Calculated properties

Ge₃Si₂C [P3m1], -3% [0001] uniaxial strain; GFN1-xTB (tight binding); near-Fermi-level density of states (DOS, window half-width ≈ 0.4 eV) 0.211 states/eV per atom; strain energy per atom 8.964 meV/atom; uniaxial stress (+ tensile, − compressive) -4.763 GPa